| formula | case | theory | remark | Si-29 contact hyperfine constant [MHz] | ²⁹Si dipolar hyperfine coupling T (A∥ = a_iso + 2T) [MHz] |
|---|---|---|---|---|---|
| 4H-silicon carbide | palladium substituting for silicon, 4H polytype, charge -2, spin 1, on the hexagonal site of Si, about C3v symmetry, nucleus: Si with 4 C at 1.80 to 1.90 Å, 3.08 Å from the atom with the most spin, mean of 3 alike | hybrid DFT (HSE06) | the ground state is unsure; the isotropic part lacks core polarization | -8.29 | -0.55 |
| silicon (Si) | substitutional gold impurity neighboring iron at an interstitial site, charge -1, spin 2, about Cs symmetry, nucleus: Si with 4 Si at 2.34 to 2.41 Å and 1 Fe at 2.57 Å, 2.57 Å from the atom with the most spin | PBEsol on HSE06 geometries | the ground state is unsure; another electronic state than HSE06's; not a gapped ground state in this method; the isotropic part lacks core polarization | -4.46 | 1.09 |
| beta-silicon nitride | carbon substituting for nitrogen neighboring a silicon antisite on the nitrogen site, charge -1, spin 1/2, on the N site with 3 Si at a mean 1.73 Å and the N site with 3 Si at a mean 1.73 Å, about C1 symmetry, nucleus: Si with 1 C at 1.95 Å and 3 Si at 2.11 to 2.19 Å, part of the defect, 2.11 Å from the atom with the most spin | hybrid DFT (HSE06) | this charge is never the stable one; the isotropic part lacks core polarization | -46.8 | -8.82 |
| sinoite (disilicon dinitride oxide) | vanadium substituting for silicon, charge -2, spin 3/2, about C1 symmetry, nucleus: Si with 1 O at 1.65 Å and 3 N at 1.65 to 1.76 Å, 2.99 Å from the atom with the most spin | PBEsol on HSE06 geometries | the isotropic part lacks core polarization | -9.60 | -0.27 |